compound	symmetry	theory	remark	enthalpy of formation [eV/atom]	observed
Sr2AlNbO6	P4/mmm	GGA-PBEsol	-	-3.06	-
AuBiS2	P-6m2	GGA-PBE	-	-0.19	-
Co3Ge2	P-6m2	GGA-PBE	doubtful: it includes the strain energy of another functional's geometry	0.01	-
LiNbO3	P4/mbm	r²SCAN	doubtful: it includes the strain energy of another functional's geometry	-2.58	LiNbO3 (R3c): formation enthalpy = -2.774 eV/atom